{"formula": "ferroelectric orthorhombic HfO2", "case": "Hf vacancy, net magnetization 0 μB (q = -2), 1 μB (q = -3), metastable geometry for q = -2", "xc": "HISS", "remark": "a lower electronic state was found; one charge is never the lowest (negative U); the carrier changes its orbital on the way; one vibration describes it poorly; from an extrapolated curve; such barriers missed their lab check, and real ones can be far lower", "classical capture barrier from the configuration-coordinate curves (electron capture at charge -2) [eV]": 0.02}
{"formula": "wurtzite GaN", "case": "N vacancy, total magnetic moment 0 μB for q = +1 and 1 μB for q = 0", "xc": "DD-r2SCAN", "remark": "from an extrapolated curve; such barriers missed their lab check, and real ones can be far lower", "classical capture barrier from the configuration-coordinate curves (electron capture at charge +1) [eV]": 0.04, "Marcus capture barrier (electron capture at charge +1) [eV]": 0.05, "Marcus capture barrier (hole capture at charge 0) [eV]": 2.06}
{"formula": "wurtzite AlN", "sg": "P63mc", "case": "Si on N's site, net spin 2 μB at charge +1 and 1 μB at charge 0", "xc": "r²SCAN", "remark": "from an extrapolated curve; such barriers missed their lab check, and real ones can be far lower", "classical capture barrier from the configuration-coordinate curves (electron capture at charge +1) [eV]": 2.40, "classical capture barrier from the configuration-coordinate curves (hole capture at charge 0) [eV]": 0.49}
{"formula": "low quartz (SiO2)", "case": "C interstitial, total magnetic moment 0 μB for q = 0 and 1 μB for q = -1", "xc": "HSE", "remark": "one vibration describes it poorly; such barriers missed their lab check, and real ones can be far lower", "classical capture barrier from the configuration-coordinate curves (electron capture at charge 0) [eV]": 0.07, "Marcus capture barrier (electron capture at charge 0) [eV]": 0.01, "Marcus capture barrier (hole capture at charge -1) [eV]": 1.78}
{"formula": "diamond cubic Si", "sg": "Fd-3m", "case": "Na interstitial complexed with a substitutional Pt dopant, total magnetic moment 1 μB for q = 0 and 0 μB for q = -1", "xc": "HSE", "remark": "the spin is unsure; such barriers missed their lab check, and real ones can be far lower", "classical capture barrier from the configuration-coordinate curves (electron capture at charge 0) [eV]": 0.04, "Marcus capture barrier (electron capture at charge 0) [eV]": 0.02, "Marcus capture barrier (hole capture at charge -1) [eV]": 0.99}
{"formula": "monoclinic ZrO2", "case": "Rh at the Zr position, total magnetic moment 0 μB for q = -1 and 1 μB for q = -2", "xc": "HSE", "remark": "one charge is never the lowest (negative U); such barriers missed their lab check, and real ones can be far lower", "classical capture barrier from the configuration-coordinate curves (electron capture at charge -1) [eV]": 0.00, "Marcus capture barrier (electron capture at charge -1) [eV]": 0.00}
{"formula": "4H-SiC", "sg": "P63mc", "case": "F on C's site next to a vacancy of Si, on the hexagonal site of Si and the quasi-cubic site of C, net spin 1 μB at charge +2 and 2 μB at charge +1", "xc": "HISS", "remark": "may be a broken-symmetry spin state; such barriers missed their lab check, and real ones can be far lower", "classical capture barrier from the configuration-coordinate curves (hole capture at charge +1) [eV]": 0.75, "Marcus capture barrier (hole capture at charge +1) [eV]": 0.75}
{"formula": "alpha-Al2O3", "sg": "R-3c", "case": "Ir on Al's site, net spin 0 μB at charge 0 and 1 μB at charge -1", "xc": "HISS", "remark": "from an extrapolated curve; such barriers missed their lab check, and real ones can be far lower", "classical capture barrier from the configuration-coordinate curves (electron capture at charge 0) [eV]": 0.04}